A-La2O3, La vacancy next to N substituting for O, charge +1, spin 1/2, on the O site with 4 La at a mean 2.39 Å, about C1 symmetry, nucleus: La with 7 O at 2.35 to 2.68 Å and 1 N at 3.24 Å, 3.24 Å from the atom with the most spin / hybrid DFT (HSE06) (remark: the isotropic part lacks core polarization) / lanthanum-139 principal hyperfine constant closest to zero 0.46 MHz / principal ¹³⁹La hyperfine coupling of second-largest magnitude -2.41 MHz / largest-magnitude principal value of the HFC tensor A(¹³⁹La) -3.40 MHz